DFT results

A C atom (in C12H16HfN; bonded to 3 C and Hf; one of 2 alike) of the adsorbed product of the step O-Hf(MeCp)2(OMe)* + NH3 → O-Hf(MeCp)2(NH2)* + MeOH (earlier: Hf(MeCp)2Me(OMe) binds at O-H and loses Me as CH4) on α-cristobalite SiO2(101) with 4.9 Q³ silanols/nm² (surface coverage 0.61 nm⁻²) was studied in r2SCAN on r2SCAN+rVV10 geometries (remark: the product may have lower forms), where its Bader charge of C (ground state) equals -0.18 e, its Bader charge of C (with the core hole, counting its charge) equals -1.26 e, its adsorbate's gain of Bader electrons with the core hole (which overstates the charge transfer) equals 0.09 and its range of the initial-state C 1s shifts over the like atoms (highest less lowest) equals 0.11 eV. An O atom (of a hydroxyl; neighbours Zn at 2.21 Å (which has 4 O), In at 2.26 Å (6 O), In at 2.43 Å (6 O); H at 0.973 Å; 0.97 Å from the defect) at interstitial H (charge +1; as a hydroxyl; nearest metals Zn at 2.6 Å, In at 2.6 Å, In at 2.7 Å, Ga at 3.3 Å and Ga at 3.6 Å) in amorphous InGaZnO4 with a low mass density of 4.75 g cm⁻³ was studied in LAK on r2SCAN geometries (remark: such values missed their lab check; a learned potential made the glass; includes a lasting rearrangement of the glass), where its quadrupole coupling C_Q of ¹⁷O equals -5.67 MHz and its field-gradient asymmetry η equals 0.45. A vacancy of Si next to interstitial F in diamond cubic Si (Fd-3m) (charge 0, spin 1/2, about Cs symmetry, nucleus: Si with 3 Si at 2.35 to 2.48 Å, 3.84 Å from the atom with the most spin, mean of 2 alike) was studied in r2SCAN on HSE06 geometries, where its net spin on the atom (in its Voronoi cell) equals 0.019 electrons. a free-standing (110) film of 3 cation layers cut from cubic (Fm-3m) HfO2 (bare, held to its symmetry) was studied in one-shot HSE06 on r2SCAN+rVV10 orbitals and geometries (remark: not checked against measurements; keeps its phase only while its symmetry is held; the k-mesh can miss a band edge), where its ionisation energy (mean of both faces) equals 5.15 eV, its electron affinity (mean of both faces) equals 1.47 eV and its theoretical band gap (counting any surface states) equals 3.68 eV.